Simulation summary

Compound; Symmetry; Method; Result
Li3Ce3TiS8; R-3m; r²SCAN; occupied S 3p band center relative to the Fermi level -3.27 eV
MnNi2ZnN; P4/mmm; r²SCAN; "ħω_p (intraband, unscreened) 3.14 eV; lowest unscreened intraband plasma energy over electric-field directions 2.90 eV; first (lowest) plasmon energy 14.33 eV; fraction of incident sunlight absorbed by an opaque specimen 50 %; visible light transmittance of a 10 nm film 35 %; width of the hyperbolic frequency range 0.00 eV"
Na2Li2PbO4; C2/m; r²SCAN; "ΔE_hull 28 meV per atom; cohesive energy (E_coh) 3.79 eV atom⁻¹; density 4.87 g/cc; DFT+SOC formation energy -1.603 eV atom⁻¹"
CeNi2Sn2; P4/nmm; r²SCAN; "plasma frequency ω_p 3.29 eV; rms Fermi velocity ⟨v_F²⟩^(1/2) 3.61 ×10⁵ m/s; λ × ρ_0 17.7 ×10⁻¹⁶ Ω m²; minimum plasma frequency 3.08 eV; max. plasma freq. 3.38 eV; figure of merit ρλ along the optimal transport axis 16.7 ×10⁻¹⁶ Ω m²"
LiVRuSi; F-43m; r²SCAN; "ΔE_hull 9 meV per atom; cohesive energy (E_coh) 4.84 eV atom⁻¹; density 6.30 g/cc"
CaFeSn3; I4mm; r²SCAN; density of states at the Fermi energy including spin-orbit interaction 0.51 per eV per atom
Ba6P2Br3Cl; C2/m; r2SCAN+rVV10; "Ba 5p PDOS per atom integrated over occupied states 5.9; occupied Ba 5p band center relative to the Fermi level -14.70 eV; P 3p PDOS per atom integrated over occupied states 5.0; occupied P 3p band center relative to the Fermi level -2.18 eV; Br 4p PDOS per atom integrated over occupied states 5.8; occupied Br 4p band center relative to the Fermi level -6.11 eV"
AgIrTe2; R-3m; r2SCAN+rVV10; "shear modulus G 17.8 GPa; Young's modulus (Y) 49.6 GPa; Poisson ratio 0.39; density 8.46 g/cc; B 75.6 GPa; universal anisotropy index A^U 13"
NaYb2OsO6; Pmn2_1; r²SCAN; "electric field gradient (EFG) V_zz at sodium nuclei -2.91 ×10²¹ V/m²; asymmetry parameter of the electric field gradient at Na 0.44; unsigned quadrupole coupling constant (QCC) of Na 7.33 MHz; highest Na NQR frequency 3.78 MHz"
PbMg3Cl8; R-3m; r2SCAN with spin–orbit coupling; "valence-band spin-splitting energy 0.00 meV; valence-band linear Rashba/Dresselhaus spin-splitting coefficient 0.00 eV Å; conduction-band spin splitting 0.00 meV; conduction-band spin-splitting coefficient α 0.00 eV Å"
LaRuGa; C2/m; r²SCAN; "unsigned quadrupole coupling constant (QCC) of Ru 197 MHz; highest Ru NQR frequency 56.0 MHz; electric field gradient (EFG) V_zz at gallium nuclei 10.8 ×10²¹ V/m²; asymmetry parameter of the electric field gradient at Ga 0.76; unsigned quadrupole coupling constant (QCC) of Ga 44.7 MHz; highest Ga NQR frequency 24.4 MHz"
CsY5S8; C2/m; r2SCAN+rVV10; average electron effective mass 0.71 m0
Li2ZrTiRh2Sn2; P-4m2; HSE; "calculated direct gap E_g^dir 1.79 eV; calculated E_g (with SOC) 1.54 eV; calculated SOC-corrected minimum direct gap 1.75 eV"
C19H14NP; P-1; HSE; "calculated direct gap E_g^dir 3.69 eV; calculated E_g (with SOC) 3.68 eV"
CsTaCl6 (cesium hexachlorotantalate(V)); C2/c; r2SCAN+rVV10; "Cs 5p PDOS per atom integrated over occupied states 6.0; VBM-referenced center of mass of the occupied Cs 5p partial DOS -5.74 eV; Ta 5d PDOS per atom integrated over occupied states 3.2; Cl 3p PDOS per atom integrated over occupied states 5.4; VBM-referenced center of mass of the occupied Cl 3p partial DOS -1.47 eV"
Ba2IrAgZn6; Fm-3m; r²SCAN; mean atomic volume 23.8 Å^3/atom
CaZnF4; Cmc21; r²SCAN; "unsigned quadrupole coupling constant (QCC) of Zn 5.80 MHz; highest Zn NQR frequency 1.72 MHz"
Sc2HfCo; Pnma; r²SCAN; "ε″ (interband, 3 eV) 16; ε″ (interband, 5 eV) 6.9"
CsAtCl2; R-3m; r2SCAN+rVV10; average electron effective mass 1.10 m0
W4Mo3; C2/m; r²SCAN; calculated energy gap 0.00 eV
Y2Ir3PdGe4; P-4m2; r²SCAN; "ħω_p (intraband, unscreened) 3.96 eV; lowest unscreened intraband plasma energy over electric-field directions 2.08 eV; first (lowest) plasmon energy 18.59 eV; quasi-static Q_LSPR (−ε_1/ε_2) at 633 nm 0.42; fraction of incident sunlight absorbed by an opaque specimen 41 %; visible light transmittance of a 10 nm film 36 %"
MgFe4P12O36; P1; r2SCAN+U; mean atomic volume 11.8 Å^3/atom
YbTcSi2O7; C2; r²SCAN; "electric field gradient (EFG) V_zz at technetium nuclei 3.38 ×10²¹ V/m²; asymmetry parameter of the electric field gradient at Tc 0.14; unsigned quadrupole coupling constant (QCC) of Tc 10.5 MHz; highest Tc NQR frequency 1.75 MHz; electric field gradient (EFG) V_zz at silicon nuclei 2.10 ×10²¹ V/m²; asymmetry parameter of the electric field gradient at Si 0.88"
MgV(CO3)2; R-3; r2SCAN+U; "electric field gradient (EFG) V_zz at magnesium nuclei -0.37 ×10²¹ V/m²; asymmetry parameter of the electric field gradient at Mg 0.00; unsigned quadrupole coupling constant (QCC) of Mg 1.76 MHz; highest Mg NQR frequency 0.528 MHz; electric field gradient (EFG) V_zz at vanadium nuclei -0.59 ×10²¹ V/m²; asymmetry parameter of the electric field gradient at V 0.01"